Relaxed structures from a DFT study of HF adsorbed on Mo(321) precovered with 10.8 F per nm²

They can include metastable forms and reference structures, such as a clean host or a free molecule. Learned potentials proposed many of the starting structures, and made any amorphous part.

A slab (F13HMo66), relaxed in rev-vdW-DF2 with the first 30 atoms held:
80
Lattice="9.9571 0 0 -1.9914 11.1768 0 0 0 25" pbc="T T F"
Mo 0 0 6
Mo 7.966 1.863 6
Mo 5.974 3.726 6
Mo 3.983 5.588 6
Mo 1.991 7.451 6
Mo 0 9.314 6
Mo 2.987 0.532 6.841
Mo 0.996 2.395 6.841
Mo 8.961 4.258 6.841
Mo 6.97 6.121 6.841
Mo 4.978 7.983 6.841
Mo 2.987 9.846 6.841
Mo 5.974 1.065 7.683
Mo 3.983 2.927 7.683
Mo 1.991 4.79 7.683
Mo 0 6.653 7.683
Mo 7.966 8.516 7.683
Mo 5.974 10.379 7.683
Mo 8.961 1.597 8.525
Mo 6.97 3.46 8.525
Mo 4.978 5.322 8.525
Mo 2.987 7.185 8.525
Mo 0.996 9.048 8.525
Mo -0.996 10.911 8.525
Mo 3.983 0.266 9.366
Mo 1.991 2.129 9.366
Mo 0 3.992 9.366
Mo 7.966 5.854 9.366
Mo 5.974 7.717 9.366
Mo 3.983 9.58 9.366
Mo 6.985 0.819 10.217
Mo 5.001 2.677 10.203
Mo 3.013 4.539 10.206
Mo 1.018 6.396 10.215
Mo -0.977 8.264 10.216
Mo 6.992 10.128 10.214
Mo 0.051 1.296 11.094
Mo 8.005 3.161 11.066
Mo 6.015 5.032 11.078
Mo 4.027 6.902 11.097
Mo 2.038 8.76 11.095
Mo 0.052 10.619 11.104
Mo -0.98 5.608 11.837
Mo 5.001 9.338 11.846
Mo 4.999 0.02 11.86
Mo 3.014 1.876 11.879
Mo 0.996 3.728 11.862
Mo 6.983 7.457 11.867
Mo 3.956 4.147 12.728
Mo 1.948 5.989 12.734
Mo 7.947 0.431 12.752
Mo 6 2.299 12.782
Mo -0.04 7.853 12.751
Mo 7.922 9.721 12.751
Mo 1.056 1.15 13.532
Mo 8.972 3.071 13.462
Mo 7.012 4.814 13.466
Mo 5.006 6.774 13.532
Mo 3.019 8.595 13.544
Mo 0.991 10.482 13.523
Mo 4.01 1.609 14.351
Mo 2.017 3.39 14.381
Mo -0.021 5.246 14.375
Mo 7.965 7.126 14.372
Mo 5.968 8.982 14.376
Mo 3.916 10.755 14.375
F 5.076 4.985 14.618
F 1.086 8.697 14.648
F -0.945 10.529 14.647
F 8.951 1.302 14.655
F 3.055 6.811 14.658
F 5.914 2.516 14.897
F 4.843 0.398 15.915
F 3.255 2.764 15.896
F 1.209 4.572 15.881
F -0.838 6.37 15.909
F 7.204 8.302 15.894
F 5.201 10.153 15.901
H -0.134 1.268 16.506
F 0.748 1.557 16.654
